Si(OH)₃-OHf(OH)₃ in water, reactant, before attack at the bond written as a dash
functional: ωB97M-V/SMD//B3LYP-D4
Si-O Wiberg bond order (bond to the leaving group): 0.79
intrinsic atomic orbital charge on the central Si: 1.95 e
intrinsic atomic orbital charge on the leaving O: -0.96 e
HOMO energy: -11.060 eV
LUMO energy (may be a diffuse state): 0.476 eV

second intermediate in the aqueous cleavage of the Si-O bond of SiF3-OB(OH)3⁻ (a cluster model of borosilicate glass) by F⁻, 3 further explicit waters, etchant at 1 mol/L, associative path; at this point: adduct
functional: ωB97M-V/SMD//B3LYP-D4
remark: continuum solvation is poor at so high a charge
Si-O Wiberg bond order (bond to the leaving group): 0.61
intrinsic atomic orbital charge on the central Si: 1.96 e
intrinsic atomic orbital charge on the leaving O: -0.91 e

second transition state in the aqueous cleavage of the Si-O bond of SiF3-OSi(OH)3 (a cluster model of SiO2) by two HF, 3 further explicit waters, etchant at 1 mol/L, its parts already together, associative path; at this point: Si-F forms and H transfer
functional: ωB97M-V/SMD//B3LYP-D4
Si-O Wiberg bond order (bond to the leaving group): 0.60
intrinsic atomic orbital charge on the central Si: 2.02 e
intrinsic atomic orbital charge on the leaving O: -1.03 e
Si-F Wiberg bond order (forming bond): 0.19

second transition state in the aqueous cleavage of the Si-O bond of SiF3-OSO2OH (a cluster model of SiO2 in sulfuric acid) by water, 3 further explicit waters, in pure water, associative path; at this point: H transfer
functional: ωB97M-V/SMD//B3LYP-D4
Si-O Wiberg bond order (bond to the leaving group): 0.62
intrinsic atomic orbital charge on the central Si: 2.03 e
intrinsic atomic orbital charge on the leaving O: -0.95 e